Calculated properties

amorphous HfO2 surface bearing 6.7 OH groups per nm², HfCl4 adsorbed on a full inhibitor layer of 1,3-dimethylimidazol-2-ylidene (bound by IMe + H* → C5H9N2*; 0.8 per nm²), 1.19 nm² surface unit cell
functional: r2SCAN+rVV10
remark: one patch of a glass that a learned potential made
closest Cl···Hf contact, Cl of the molecule to Hf of the surface: 2.87 Å
closest Hf···O contact, Hf of the molecule to O of the surface: 2.10 Å
height of the precursor Hf atom above the topmost heavy atom of the undisturbed layer: 0.3 Å
net molecular charge in the adsorbed state (Bader partitioning): -0.18 e